Computed values

r²SCAN+U run on KCo₄(PO₄)₃ (space group No. 58) finished: E_form = -2.12 eV/atom